Formula; Method; Remark; C_i migration barrier, [0001] direction [eV]; C_i migration barrier, [5-720] direction [eV]
C diffusion along the Σ13 (31-40)[0001] symmetric tilt grain boundary in hcp Ru; RPBE; the same calculation in r2SCAN missed its lab check; 0.68; 1.67